First-principles data

| Crystal | Symmetry | Case | Theory | Result | measured |
|---|---|---|---|---|---|
| CdSnO2 | P4mm | external pressure of 4.5 GPa | PET-OMat-S+D3(BJ) (machine-learned potential) | V/N 15.1 Å^3/atom | - |
| pyrite-type GeO2 | - | - | DFT (LDA) | enthalpy of formation -1.85 eV/atom | GeO2 (quartz type, P3121): formation enthalpy = -131.7 kcal/mol |